r2SCAN+rVV10 predicts that Be4HgS5 (I-4) has a total magnetic moment per atom of 0.0 Bohr magnetons per atom.

HSE gives Al15Hg2Ag15O32 (R-3m) a total magnetic moment per atom of 0.0 Bohr magnetons per atom.

r2SCAN+rVV10 predicts that LaLiOTe (P4/nmm) has a total magnetic moment per atom of 0.0 Bohr magnetons per atom.

r²SCAN predicts that CrNb4Si3 (I4/mcm) has a total magnetic moment per atom of 0.0 Bohr magnetons per atom.

r2SCAN+rVV10 gives LaAlN2 (P4/nmm) a total magnetic moment per atom of 0.0 Bohr magnetons per atom.

r2SCANh gives Hf2Pb2BaS7 (Cmc21) a total magnetic moment per atom of 0.0 Bohr magnetons per atom.

r2SCAN+rVV10 gives Bi2Mg5Te2 (I-42d) a total magnetic moment per atom of 0.0 Bohr magnetons per atom.

r²SCAN gives FeMnVTi (F-43m) a total magnetic moment per atom of 0.3 Bohr magnetons per atom.

r2SCAN+rVV10 gives AlNa3Te3 (C2/m) a total magnetic moment per atom of 0.0 Bohr magnetons per atom.

r2SCAN+rVV10 predicts that Sc4Se5S (F222) has a total magnetic moment per atom of 0.0 Bohr magnetons per atom.

r2SCAN+rVV10 predicts that NH4TlGe2Cl6 (Pc) has a total magnetic moment per atom of 0.0 Bohr magnetons per atom.

r²SCAN predicts that RhYGe2 (Cmcm) has a total magnetic moment per atom of 0.0 Bohr magnetons per atom.

r²SCAN predicts that ZnThAsN (P63mc) has a total magnetic moment per atom of 0.0 Bohr magnetons per atom.

r²SCAN predicts that InScS2 (R-3m) has a total magnetic moment per atom of 0.0 Bohr magnetons per atom.

r²SCAN predicts that W2ScAgO8 (C2/c) has a total magnetic moment per atom of 0.0 Bohr magnetons per atom.

r²SCAN predicts that Cs4Nb4Mo3O14 (P-6) has a total magnetic moment per atom of 0.0 Bohr magnetons per atom.

HSE06+D3 gives Al2GaCsAs2Te2 (R3m) a total magnetic moment per atom of 0.0 Bohr magnetons per atom.

r²SCAN predicts that Ru8H (P-1) has a total magnetic moment per atom of 0.0 Bohr magnetons per atom.

r²SCAN gives Hf3InPbB2N (R3m) a total magnetic moment per atom of 0.0 Bohr magnetons per atom.

r2SCAN+rVV10 predicts that indium (In) (P-3m1) has a total magnetic moment per atom of 0.0 Bohr magnetons per atom.

r2SCAN+rVV10 predicts that Mo2HgCaO8 (I-4) has a total magnetic moment per atom of 0.0 Bohr magnetons per atom.

r²SCAN predicts that SnGe7Si2 (P21) has a total magnetic moment per atom of 0.0 Bohr magnetons per atom.

r²SCAN predicts that Al2ZnRh2Li2Si (P-4m2) has a total magnetic moment per atom of 0.0 Bohr magnetons per atom.

r²SCAN gives GaMgBaLiSiN4 (I-4) a total magnetic moment per atom of 0.0 Bohr magnetons per atom.

r²SCAN predicts that V8Ag7O24 (C2) (remark: the magnetic order is undecided) has a total magnetic moment per atom of 0.0 Bohr magnetons per atom.

r²SCAN gives Zn2Ni8N3 (Cmmm) a total magnetic moment per atom of 0.0 Bohr magnetons per atom.

r²SCAN predicts that lead zirconium oxide (PbZrO3) (Amm2) has a total magnetic moment per atom of 0.0 Bohr magnetons per atom.

r²SCAN predicts that Pb12Ti11TcO35F (Fmm2) has a total magnetic moment per atom of 0.0 Bohr magnetons per atom.

r2SCAN+rVV10 predicts that SnZrNa2S4 (P2/c) has a total magnetic moment per atom of 0.0 Bohr magnetons per atom.

r²SCAN gives NaYC (I4/mmm) a total magnetic moment per atom of 0.0 Bohr magnetons per atom.

r2SCAN+U gives Fe4KSi3O12 (P-1) a total magnetic moment per atom of 0.0 Bohr magnetons per atom.

r²SCAN gives Y11NaC6 (P3m1) (remark: the magnetic order is undecided) a total magnetic moment per atom of 0.1 Bohr magnetons per atom.